| compound | symmetry | case | theory | remark | result |
|---|---|---|---|---|---|
| single Sn adatom on clean MgO(100) | - | - | GGA-PBEsol | the same calculation in r2SCAN+rVV10 missed its lab check on barriers; assumes that the spin changes freely along the path | lowest hopping diffusion barrier 0.561 eV |
| GaN (wurtzite), Ca content 8.33% and Zr content 8.33% of cation sites | - | (0001) film at -2% biaxial strain, one quasi-random Ga40Ca4Zr4N48 cell, lowest unconstrained path found for polarization reversal in 48 formula units | HSE06 on r2SCAN+rVV10 geometries | not checked against measurements | ferroelectric switching barrier 95.0 meV per formula unit |
| AlN | P6_3mc | ordered Sn-for-Al substitution (1 per 8 Al sites), wurtzite structure, neutral Al7SnN8 cell of symmetry Cm, in tension along [0001], other stresses relaxed | GGA-PBEsol | may be of another magnetic state; the cell distorts with no load, and only one orientation of that was followed | true stress in tension at 1% strain 2.80 GPa; true stress in tension at 2.5% strain 7.11 GPa; true stress in tension at 5% strain 14.3 GPa; true stress in tension at 7.5% strain 21.0 GPa; true stress in tension at 10% strain 26.5 GPa; true stress in tension at 12.5% strain 29.8 GPa |
| amorphous Ga-Zn oxide (Ga:Zn = 2:1) | - | O atom (bonded to 3 Ga; to 3 Ga and 1 Zn without the defect; 3.39 Å from the defect) at interstitial H (charge +1; as a hydroxyl; nearest metals Ga at 2.4 Å, Ga at 2.4 Å, Ga at 2.6 Å, Ga at 2.9 Å and Ga at 2.9 Å) | r²SCAN | not checked against measurements; a learned potential made the glass; includes a lasting rearrangement of the glass; without the cell's charged background, about 0.2 eV higher per unit of positive charge; with the core hole its sign may differ | initial-state oxygen 1s core-electron binding energy minus its mean value in the film without defects -0.08 eV; ΔEB(O 1s, initial state) with respect to the same site in the defect-free cell -0.20 eV |
| tetragonal rutile SnO2 | - | Cr_Sn center, charge +1, spin 1/2, about D2h symmetry, nucleus: Cr with 6 O at 1.89 to 1.90 Å, part of the defect and with the most spin | HSE | not checked against measurements; the ground state is unsure | chromium-53 nuclear quadrupole coupling constant (NQCC) -33.3 MHz; quadrupole asymmetry parameter 0.21 |
| monoclinic ZrO2 | - | O_i-Ta_Zr pair, charge -1, atom: O with 1 Ta at 2.02 Å, 2 Zr at 2.16 to 2.25 Å and 5 O at 2.31 to 2.60 Å, part of the defect | PBEsol ΔSCF on r2SCAN geometries | such values missed their lab check | ΔEB(O 1s) relative to the perfect-crystal O site average -0.79 eV |
| MgZnSe2 | P-4m2 | W on Mg's site, an ordered alloy | DD-RSH-CAM | - | shortest W–Se bond length, q = 0 2.53 Å; distance of the W atom from the lattice site, charge 0 0.26 Å; shortest W–Se bond length, q = -1 2.53 Å; distance of the W atom from the lattice site, charge -1 0.56 Å |
| Ge(OH)2F-GeH3 + H2O2 reaction in water (Ge–Ge bond oxidation, Ge cluster model) | - | 3 further explicit waters, etchant at 1 mol/L, multistep oxidation | PBE0-D3(BJ)/SMD//B3LYP-D4 | this method missed its lab check; ωB97M-V's barriers for Ge and SiGe are far above those from measured etch rates | overall free-energy barrier ΔG‡ (25 °C, largest climb from the reactants or any earlier minimum) 99.0 kJ mol⁻¹; base-10 logarithm of the per-bond Eyring rate in s⁻¹ at 25 °C and an etchant concentration of 1 mol L⁻¹ -4.5 |
| HfO2 | Pca21 | W on Hf's site, charge -3, spin 1/2, about C1 symmetry, nucleus: Hf with 7 O at 2.06 to 2.20 Å, 3.48 Å from the atom with the most spin | PBEsol on HSE06 geometries | the electron may be partly the host's own | Voronoi atomic spin population ρ 0.005 electrons |
| amorphous In-Ga-Zn oxide (In:Ga:Zn = 3:2:1) | - | O atom (bonded to 1 In and 2 Ga at 1.79 to 2.12 Å) (the lower in coupling of 2 such), defect-free, quenched sample 4 | r2SCAN with semicore states | such values missed their lab check; a learned potential made the glass | nuclear quadrupole coupling constant C_Q of ¹⁷O 5.35 MHz |
| amorphous In-Ga-Zn oxide (In:Ga:Zn = 3:1:2) | - | In atom (bonded to 6 O; 3.44 Å from the defect) at interstitial H (charge +1; as a hydroxyl; nearest metals Ga at 2.3 Å, In at 2.7 Å, In at 2.7 Å, In at 2.9 Å and In at 2.9 Å) | r²SCAN | such values missed their lab check, which had only other elements; a learned potential made the glass; includes a lasting rearrangement of the glass | ¹¹⁵In quadrupolar coupling constant C_Q -186 MHz; η (EFG) 0.37 |
| gaseous Ni(vtms)(CO)3⁻ | - | doublet, rearranged, anion of: tricarbonyl(vinyltrimethylsilane)nickel | ωB97X-D3(BJ) | - | Ni partial atomic charge (Hirshfeld) -0.10 e; Ni Hirshfeld spin population 0.03 |